compound	system	theory	remark	result
amorphous oxide of In and Zn in the atomic ratio 1:5	Zn atom (bonded to 5 O; to 4 O without the defect; 2.70 Å from the defect) at interstitial H (charge -1; as a hydroxyl; nearest metals Zn at 2.4 Å, Zn at 2.4 Å, Zn at 2.7 Å, Zn at 2.7 Å and Zn at 3.0 Å)	r2SCAN	such values missed their lab check; a learned potential made the glass; it may ionize in a larger cell; metals trap two of the electrons, and in HSE06 such forms are almost never as stable as charge +1; includes a lasting rearrangement of the glass; the sign means little, as η is near 1	nuclear quadrupole coupling constant C_Q of ⁶⁷Zn 20.5 MHz; electric-field-gradient (EFG) asymmetry η 0.92
amorphous oxide of Ga and Zn in the atomic ratio 1:2	Zn atom (bonded to 4 O; 2.80 Å from the defect) at interstitial H (charge -1; as a hydroxyl; nearest metals Ga at 2.4 Å, Ga at 2.5 Å, Zn at 2.8 Å, Ga at 2.8 Å and Zn at 3.3 Å)	HSE06 on r²SCAN geometries	such values missed their lab check; a learned potential made the glass; it may ionize in a larger cell; metals trap two of the electrons, and in HSE06 such forms are almost never as stable as charge +1; includes a lasting rearrangement of the glass	nuclear quadrupole coupling constant C_Q of ⁶⁷Zn -22.8 MHz
amorphous oxide of In and Zn in the atomic ratio 1:2	Zn atom (bonded to 4 O; to 5 O without the defect; 2.59 Å from the defect) at interstitial H (charge -1; as a hydroxyl; nearest metals Zn at 2.5 Å, Zn at 2.6 Å, Zn at 2.7 Å, Zn at 2.8 Å and Zn at 2.9 Å)	HSE06 on r²SCAN geometries	such values missed their lab check; a learned potential made the glass; it may ionize in a larger cell; metals trap two of the electrons, and in HSE06 such forms are almost never as stable as charge +1; includes a lasting rearrangement of the glass	nuclear quadrupole coupling constant C_Q of ⁶⁷Zn 22.4 MHz
amorphous Ga-Zn oxide (Ga:Zn = 1:5)	Zn atom (bonded to 3 O; to 5 O without the defect; 3.62 Å from the defect) at an O vacancy holding two H (charge +2; as one H on metal and a hydroxyl; the missing O was bonded to 2 Ga and 1 Zn; nearest metals Ga at 1.7 Å, Zn at 2.0 Å, Ga at 2.9 Å, Zn at 3.0 Å and Ga at 3.3 Å)	LAK on r²SCAN geometries	such values missed their lab check; a learned potential made the glass; the sign means little, as η is near 1	nuclear quadrupole coupling constant C_Q of ⁶⁷Zn -45.9 MHz